Computed values

Calculations on the reaction [C4H8O]H* + Ru(EtCp)2 → [C4H8O]Ru(EtCp)* + EtCpH (Ru(EtCp)2 = bis(ethylcyclopentadienyl)ruthenium) at a full inhibitor layer of butanal (bound by butanal + H* → C4H9O*; 3.0 per nm²), less one molecule per cell, on hydroxylated monoclinic ZrO₂(1̄11) with 4.5 bridging OH nm⁻² (1.33 nm² cell) with rev-vdW-DF2//r2SCAN+rVV10 (remark: not checked against measurements; an unconfirmed saddle) yield a TS energy relative to separated reactants of 1.72 eV and a barrier height measured from the adsorbed state of 2.67 eV. Calculations on the reaction Hf(NMe2)4 → Hf(NMe2)3* + NMe2* (Hf(NMe2)4 = tetrakis(dimethylamido)hafnium) at a full inhibitor layer of iodoethane (bound by EtI → C2H5* + I*; 2.7 per nm²), less one molecule per cell, on bare Cu(111) surface (1.48 nm² cell) with optB88-vdW//r2SCAN+rVV10 (remark: not checked against measurements; the inhibitors move aside, over an unknown barrier) yield a TS energy relative to separated reactants of 0.16 eV, a barrier height measured from the adsorbed state of 1.38 eV and a reaction energy with the products still adsorbed, referenced to the separated reactants of 0.10 eV.